[r2SCAN meta-GGA] Se₀.₅₂Si₀.₄Te₀.₀₈ glass (remark: a learned potential made the glass): ε(0) = 6.93
[r2SCAN+rVV10] Sn₀.₃₇Mg₀.₂₆In₀.₂₃Ga₀.₁₄O₁.₅₆ glass (remark: a learned potential made the glass): mass density = 5.751 g/cm^3, tensile modulus = 121 GPa, mean cation coordination number = 5.38, mean bond distance = 2.058 angstrom, formation energy = -2.04 eV/atom
[r2SCAN with HSE06's shift] amorphous Ti48Ta39Nb13 oxide (remark: a learned potential made the glass): calculated optical band gap (Tauc) = 4.22 eV, RI at 633 nm = 2.262
[r2SCAN with HSE06's shift] amorphous Hf64Mg30Al6 oxide (remark: a learned potential made the glass): calculated optical band gap (Tauc) = 5.63 eV, RI at 633 nm = 1.973